- orthorhombic Ba₂MgCd₃Ge₄ [#21], under biaxial strain of +1% in the (001) plane: vdW-DF-C09 (remark: doubtful) electronic density of states near the Fermi level (within about 0.2 eV) 0.356 states/eV per atom
- SrAuAg [P-6m2]: optB88-vdW electronic density of states near the Fermi level (within about 0.2 eV) 0.329 states/eV per atom, mean carrier speed at the Fermi energy 7.534 10⁵ m/s, VRH shear modulus G 17.45 GPa, VRH-averaged elastic modulus E 46.77 GPa, elastic stiffness c11 94.39 GPa, elastic stiffness c12 67.14 GPa